Calculated properties

CoPdSi₂ (P2₁/m, no. 11), superlattice with 1/1 periodicity / PBEsol / electronic DOS in a window of about ±0.4 eV centered on the Fermi energy: 0.314 states/eV per atom
VSe₂ (P3̄m1, no. 164) / r2SCAN+SOC (remark: not the ground state; doubtful) / electronic DOS in a window of about ±0.4 eV centered on the Fermi energy: 0.645 states/eV per atom
Sc₈FeRuCo₂ (P422, no. 89), superlattice with 1/1 periodicity / r2SCAN / electronic DOS in a window of about ±0.4 eV centered on the Fermi energy: 0.972 states/eV per atom
NbMoWAl (P4/mmm, no. 123), superlattice with 2/2 periodicity / r2SCAN / electronic DOS in a window of about ±0.4 eV centered on the Fermi energy: 0.758 states/eV per atom